Compound; Case; Method; Remark; Result
bare TiN(100); "surface Ti atom (bonded to 5 N, and to Al of the adsorbate; 0.1 Å below the adsorbate-free surface's top heavy atom) beside the adsorbed product of the step AlEt3 → AlEt2* + Et*, coverage 0.86 per nm²"; RPBE ΔSCF on r2SCAN+rVV10 geometries; "its lab check passed, but had no case like this; the product may have lower forms"; Ti 2p3/2 chemical shift referenced to the substrate's own Ti 2p3/2 line -0.14 eV
bare anatase TiO2(101); "surface Ti atom (bonded to 5 O, and to O of the adsorbate; 0.7 Å below the adsorbate-free surface's top heavy atom) beside intact adsorbed H2O, coverage 0.86 per nm²"; r2SCAN ΔSCF on r2SCAN+rVV10 geometries; less sure for a transition metal in a compound; "Ti 2p3/2 chemical shift referenced to the substrate's own Ti 2p3/2 line 0.07 eV; initial-state part of BE(Ti 2p3/2) − BE(substrate Ti 2p3/2) -0.14 eV; relaxation contribution to the Ti 2p3/2 chemical shift with respect to the substrate peak 0.21 eV"